Calculated properties

0.25 ML O(hcp)/Ru(0001)-(2×2), surface Ru atom (bonded to H and 9 Ru, and to C of the adsorbate; 1.2 Å below the adsorbate-free surface's top heavy atom) beside intact adsorbed Pt(MeCp)Me3, adsorption density 0.99 nm⁻² by PBEsol ΔSCF on r2SCAN+rVV10 geometries (remark: its lab check passed, but had no case like this; partly dissociated, with a bond stretched by over 18%) -> Ru 3d5/2 chemical shift referenced to the substrate's own Ru 3d5/2 line -0.33 eV